Al₂O₃ film on the As-terminated In₀.₅Ga₀.₅As(001) substrate, As atom (bonded to 1 O at 1.79 Å, 1 Ga at 2.56 Å and 1 In at 2.70 Å; bonded to the added O; 0.9 Å into the In0.5Ga0.5As from the interface) at an As dangling bond (backed by one As, one Ga and one In) with O in place of the As (charge 0; 1.5 Å into the In0.5Ga0.5As from the interface) in a stack / r2SCAN ΔSCF on HSE06 geometries (remark: atoms' shifts narrowly missed their lab check; one small model of the interface; the alloy is an ordered stand-in) / core-level As 3d binding-energy shift (relative to the mean line inside the In0.5Ga0.5As without the defect) 0.42 eV
cyclo[CH(O)CHCHCHCHCH](ads) + O(ads) → cyclo[CCHCHCH(O)CHCH](ads) + OH(ads) on Ir(100) / rev-vdW-DF2 (remark: the barrier may be too low, as DFT didn't follow the whole path) / C-H distance in the transition state (breaking bond) 1.63 Å / H-O distance in the transition state (forming bond) 1.13 Å / magnitude of the transition state's imaginary frequency (rigid slab) 632 cm-1 / net Bader charge on the adsorbate in the transition state -1.31 e / zero-point correction to the forward barrier -0.17 eV
Os (P63/mmc), dissolved Na / PBEsol on r2SCAN geometries (remark: the same calculation in r2SCAN missed its lab check on differences between solutes) / equilibrium activation energy of diffusion by vacancies, from its most stable site 6.08 eV
monoclinic HfO₂ (#14), Si_Hf-Cuᵢ, charge 0, spin 1/2, about C1 symmetry, nucleus: O with 1 Si at 1.64 Å and 2 Hf at 2.10 to 2.17 Å, 3.36 Å from the atom with the most spin / HSE06 hybrid DFT / principal ¹⁷O hyperfine value (smallest in size) -26.2 MHz / principal ¹⁷O hyperfine value (middle in size) -26.9 MHz / principal ¹⁷O hyperfine value (largest in size) -45.4 MHz / core-polarization part of the isotropic ¹⁷O hyperfine coupling 4.43 MHz
Si₃N₄, primary Si recoil, β-Si3N4 structure, bonded to 4 N, 182-atom cell at 0 K, kicked along [-0.9 -0.1 1 -0.09], 56° from pointing at a bonded neighbour, on a line that passes 1.3 Å from the N atom 3.0 Å ahead / r2SCAN molecular dynamics / greatest kinetic energy of any other atom (after a recoil of 32.6 eV) 3.7 eV / greatest kinetic energy of any other atom (after a recoil of 39.1 eV) 3.2 eV
polar orthorhombic (Pca21) ZrO2 with Ba on 6.25% of the cation sites and Ta on 12.5% of the cation sites, stress-free, one quasi-random Zr26Ta4Ba2O64 cell, uniform polarization reversal through the tetragonal structure / r2SCAN+rVV10 (remark: not checked against measurements) / switching barrier 32.4 meV per formula unit / energy of the reversed state relative to the start, with the dopants left in place -14.7 meV per formula unit / spontaneous polarization (half the charge switched along c) 53.1 μC/cm²
low-density a-SiO₂, reaction Si-O + HCl → Si-Cl + H-O of one molecule with one Si-O bond, at one 1.62 Å bond picked for a low transition state, with the attacked Si bonded to 4 O, and the leaving O to 2 Si at an angle of 123° to the bond / transition-state theory on r2SCAN+rVV10 (remark: not checked against measurements; the glass is a bond-switching model; may be several orders of magnitude too high; the attacked bond doesn't fully break; no tunnelling or back reaction) / log10 of the rate constant in s⁻¹ (once the molecule is beside the bond, 25 °C) -3.8 / log10 of the rate per bond in s⁻¹ (in equilibrium with the gas at 1 bar, 25 °C) -5.0
Ge (#227), 90° Shockley partial dislocation with an O interstitial, Burgers vector 1/6⟨112⟩, line along ⟨110⟩, glide plane (111), core structure: glide set, with the single-period reconstruction, one defect per 16.1 Å of line / r2SCAN meta-GGA (remark: this method missed its lab check in Si) / binding energy to the dislocation (positive if they attract, Fermi level 0.02 eV above the valence band) 0.90 eV / binding energy to the dislocation (positive if they attract, Fermi level 0.25 eV above the valence band) 0.90 eV